crystal; symmetry; case; theory; remark; result
Ir8Ru (110) surface; No. 139; 5.7-Å-thick slab; PBEsol; doubtful; density of states within about 0.2 eV of the Fermi energy 1.222 states/eV per atom
BiMg8 (100) surface; No. 139; 14.6-Å-thick slab; PBEsol; -; density of states within about 0.2 eV of the Fermi energy 0.410 states/eV per atom
MoW5; No. 123; vanadium-on-W substitution (site 3 of 3), 1 in every 20 substituted; BEEF-vdW; doubtful: it includes the strain energy of another functional's geometry; energy of substitution -0.36 eV
GeLa4Sb; -; slab cut parallel to the (001) plane, thickness t ≈ 9 Å (ordered-cell indices), Bi substitution at the outermost Sb sites; HSE06; -; calculated band gap 0.00 eV
ordered Ge0.375Sn0.125Si0.5; No. 8; -; OFR2; doubtful: it includes the strain energy of another functional's geometry; formation energy referenced to the I-42m phases of Ge3Si5 and Ge3Sn5 26.55 meV per atom
In4MgNi2; No. 166; Zn-on-Ni substitution, 1 in every 8 substituted; r2SCAN; -; "lattice parameter a 4.345 Å; unit-cell parameter c 27.00 Å; average distance from the dopant site to its 8 nearest neighbors 2.774 Å; volume change per atom 1.578 %"
Al3Rh; No. 136; Fe-on-Rh substitution, 1 in every 8 substituted; LAK; -; density of states within about 0.4 eV of the Fermi energy 0.251 states/eV per atom
MgSnFeF6; C2; neutral F vacancy (site 1 of 3), 27-atom cell; HSE03; doubtful; calculated max. energy gap near EF 1.764 eV